{"formula": "CoPdPt", "sg": "Imm2, No. 44", "case": "at the lattice parameters of CoPdNi", "xc": "PBEsol+DMFT", "highest long-lived on-site d-electron moment in the paramagnetic (PM) phase [μB]": 1.072, "largest instantaneous d-electron local moment [μB]": 1.700, "quasiparticle mass renormalisation": 2.087}
{"formula": "BaRhSeO6", "sg": "P312", "xc": "DFT (r2SCAN)", "average volume per atom [Å^3/atom]": 14.3}
{"formula": "V5RuGe2", "sg": "P-4m2, No. 115", "case": "-2.4% axial strain in the [100] direction", "xc": "DFT (r2SCAN)", "average volume per atom [Å^3/atom]": 13.0}
{"formula": "Sc5Ag4In", "sg": "P4/mmm, No. 123", "case": "+2.25% equibiaxial strain in (001)", "xc": "DFT (r2SCAN)", "electronic density of states near the Fermi level (within about 0.2 eV) [states/eV per atom]": 0.754, "E(ε) − E(0) [meV atom⁻¹]": 5.715, "half-trace of the in-plane stress tensor (compression negative) [GPa]": 2.080}
{"formula": "C8H4Cr2O8P2", "sg": "Cmce, No. 64", "xc": "r2SCAN0", "theoretical lowest direct band-gap energy E_dir [eV]": 4.086}
{"formula": "2H-LiTaSe2", "sg": "P63/mmc", "xc": "DFT (PBEsol)", "m_e* [m0]": 0.43}
{"formula": "EuFCl", "sg": "P4/nmm, No. 129", "case": "+2% strain along the [001] axis, no transverse cell relaxation", "xc": "DFT (PBEsol)", "magnetic moment per atom [μ_B/atom]": 2.33}
{"formula": "Ti4C3O", "sg": "Cmmm, No. 65", "xc": "optPBE-vdW", "electronic density of states near the Fermi level (within about 0.2 eV) [states/eV per atom]": 0.335}
{"formula": "PbGaF5", "sg": "C2/c, No. 15", "xc": "PBEsol+D3(BJ)", "theoretical E_gap [eV]": 4.27}
{"formula": "PrMgPO", "sg": "R-3m, No. 166", "xc": "MACE-MPA-0 (machine-learned potential)", "shear modulus (VRH average) [GPa]": 47.83, "Young's modulus (Voigt–Reuss–Hill average) [GPa]": 122.2, "C11 [GPa]": 138.3, "C12 [GPa]": 66.10, "C13 [GPa]": 57.94, "C33 [GPa]": 191.2}
{"formula": "Ca2RhZnO6", "sg": "C2/m, No. 12", "xc": "DFT-LDA", "magnetic moment per atom [μ_B/atom]": 0.15}
{"formula": "SrGeF6", "sg": "Fm-3m, No. 225", "xc": "PBEsol+D3(BJ)-ATM", "lowest zone-centre optic mode frequency (negative when imaginary) [cm^-1]": -36.66, "average high-frequency dielectric constant": 1.882, "orientationally averaged refractive index in the long-wavelength limit": 1.372, "n_e − n_o": 0.000}